Computed values

ZrGeO4 in I-4m2, (100) surface, 7.6 Å film by DFT (r2SCAN) => ionization potential 6.95 eV
Ge3 Pb1 Si2 in Imm2 by DFT (PBEsol) => lattice constant a 4.059 Å, lattice constant b 12.23 Å, lattice constant c 5.824 Å
CoNiGeSi in Pmm2, (110) surface, 8.9 Å film by DFT (PBEsol) => density of states within about 0.2 eV of the Fermi level 0.650 states/eV per atom
wurtzite HgS in P63mc by hybrid DFT (HSE06) => calculated smallest direct gap 0.287 eV [measured: HgS (P3121): band gap = 2.0 eV (red form)]
Li2F in P-3m1, (11-20) surface, 7.2 Å film by DFT (PBE) => calculated band gap 0.00 eV
Mo3 S8 Ta1 in P-6m2, N dopant on a S site (site 4 of 4), 4.17% N-doped by rev-vdW-DF2 => density of states within about 0.4 eV of the Fermi level 0.190 states/eV per atom
RbBi2 in Fd-3m, Cs substituting for Rb, 1 in 8 by DFT (r2SCAN) => lattice constant a 9.644 Å, mean distance from the doped site to its 16 nearest neighbours 4.069 Å, change in volume per atom 0.604 %
AlCu in P4/mmm, (101) surface, 10.7 Å film by DFT (r2SCAN) (remark: doubtful: it includes the strain energy of another functional's geometry) => surface energy 0.68 J/m²
Au1 Th1 in Cmcm, neutral Au antisite on the Th site, supercell size: 24 atoms by DFT (r2SCAN) => mean outward shift of the defect site's first shell of neighbours 0.113 Å, largest shift of a host atom 0.346 Å
Br1 Cl1 Cs2 in R-3m, (10-10) surface, thickness t = 8.9 Å by DFT (PBEsol) (remark: doubtful: it includes the strain energy of another functional's geometry) => surface energy 0.22 J/m²
Al1 Ga1 N10 Sc8 in P-1 by DFT (PBE) => hole mass (harmonic mean over directions) 0.410 m_e, energy of mixing from Sc4AlN5 and Sc4GaN5 in the C2/m structure 0.321 meV/atom
Pt1 Si2 Ti1 in Pmn2₁, (100) surface, thickness t = 6.1 Å by DFT (PBE) => work function 4.56 eV
I1 P1 Pd8 in P-4 by DFT (PBE) => lattice constant a 5.303 Å, lattice constant c 5.893 Å
C2 Li1 Na3 O6 in Cm by DFT (PBEsol) => formation energy -1.78 eV per atom
Mo1 O4 W1 in Cm, ultrathin sheet, layer number N = 1 by CHGNet 0.3.0+D3(BJ) (machine-learned potential) => cleavage energy 0.40 J/m²
TiNbAl6 in C2/m by DFT (PBE) => lattice constant a 9.462 Å, lattice constant b 3.842 Å, lattice constant c 7.693 Å, density 3.935 g/cm³, mean distance to the nearest neighbour 2.714 Å, β of the conventional cell 114.0 °
scheelite SrWO4 in I41/a, (001) surface, 8.9 Å film by DFT (LDA) => surface energy 0.68 J/m²
Al3 In1 O6 in R3 by DFT (PBE) => elastic constant C13 99.79 GPa, elastic constant C33 341.3 GPa, elastic constant C44 95.07 GPa
Al3 As4 Ga1 in Amm2 by DFT (PBEsol) (remark: doubtful) => static dielectric constant 12.6
Co1 Ni1 Si4 in C2/m, (110) surface, thickness t = 10.8 Å by DFT (PBEsol) => density of states within about 0.2 eV of the Fermi level 0.418 states/eV per atom
Cs5 Sb3 Sr2 in I4/mmm by DFT (PBEsol) => volume 46.5 Å³ per atom
B19 MoPt by DFT (PBE) => density of states within about 0.2 eV of the Fermi level 0.746 states/eV per atom, mean Fermi velocity 3.647 10⁵ m/s
Hf1 S4 V1 in C2/m by DFT (r2SCAN) => density of states within about 0.2 eV of the Fermi level 0.327 states/eV per atom, spin polarisation near the Fermi level 88.88 %, largest spin moment on one atom 1.127 μB
Ge1 O6 Si1 Zr1 in P2 by rigid-ion Morse (force field) => highest zone-centre vibration of the computed cell 1073 cm⁻¹